| Compound | Symmetry | Theory | E_f [eV/atom] |
|---|---|---|---|
| Na4H3F | Pm-3m | rev-vdW-DF2 | -0.79 |